DFT results

- BaBON (R-3c): HSE06 hybrid DFT E_f -1.9 eV/atom
- Sc2GaTe (Cmcm): r2SCAN meta-GGA theoretical density 5.28 g/cm^3, ΔE vs. competing phases 3 meV atom⁻¹, E_coh per atom 4.31 eV/atom, electronic density of states at the Fermi level N(E_F) 0.69 per eV per atom
- Hf8HgGa2C4Bi4 (Pmm2): r2SCAN+rVV10 calculated E_gap 0.0 eV
- KCuO2 (Cmcm): r2SCAN+U net spin moment 0.0 μB per atom